- Nb2O5 (space group Pmmn), +2.25% biaxial strain in the (010) plane: r2SCAN+rVV10 direction-averaged hole mass mh (harmonic mean) 2.125 mₑ
- cubic lanthanum aluminate, +3% [110] uniaxial strain: PBE+D3(BJ) direction-averaged hole mass mh (harmonic mean) 0.874 mₑ, strain energy Es 10.21 meV per atom, σ_uniaxial (tensile > 0) 9.798 GPa
- Sc3Ga2AlN6 (space group Cm), +1.6% biaxial strain in the (100) plane: r2SCAN direction-averaged hole mass mh (harmonic mean) 0.860 mₑ
- Cd2Ta2O7 (space group Fd-3m): PBE direction-averaged hole mass mh (harmonic mean) 1.836 mₑ
- CaIn2AsP (space group P6_3mc): LAK direction-averaged hole mass mh (harmonic mean) 0.183 mₑ
- RbInTe2 (space group I4/mcm): PBEsol direction-averaged hole mass mh (harmonic mean) 0.720 mₑ
- ordered Mg0.25Zn0.75O (space group Cc), (001) biaxial strain, ε = -1%: r2SCAN direction-averaged hole mass mh (harmonic mean) 0.816 mₑ, strain energy Es 1.418 meV per atom, average in-plane stress (σxx + σyy)/2 (tensile > 0) -1.850 GPa
- GeHf5N8 (space group R-3m): PBEsol direction-averaged hole mass mh (harmonic mean) 0.602 mₑ
- Sn3TiS4Se4 (space group P-3m1): vdW-DF direction-averaged hole mass mh (harmonic mean) 0.626 mₑ
- W2S3Te (space group P3m1), -3.6% uniaxial strain along [1-100]: PBE+D3(BJ) direction-averaged hole mass mh (harmonic mean) 0.871 mₑ, strain energy Es 18.14 meV per atom, σ_uniaxial (tensile > 0) -8.667 GPa
- ordered ZnS0.6Se0.4 (space group Cm), +1% [001] uniaxial strain: r2SCAN direction-averaged hole mass mh (harmonic mean) 0.358 mₑ, strain energy Es 0.696 meV per atom, σ_uniaxial (tensile > 0) 1.151 GPa
- CdZn2S2Se (space group P3m1), using the MgZn2S2Se cell parameters: PBEsol direction-averaged hole mass mh (harmonic mean) 0.283 mₑ
- Pb2MgMoO6 (space group C2/m): PBE (remark: doubtful) direction-averaged hole mass mh (harmonic mean) 0.704 mₑ
- LaYGa2O6 (space group R32), at 10 GPa: LDA direction-averaged hole mass mh (harmonic mean) 1.555 mₑ
- GeSi2N4 (space group P2_1/m), (001) biaxial strain, ε = +0.8%: PBE+D3 direction-averaged hole mass mh (harmonic mean) 1.093 mₑ
- ordered In0.25Ga0.75Se0.5S0.5 (space group P3m1): LDA direction-averaged hole mass mh (harmonic mean) 0.194 mₑ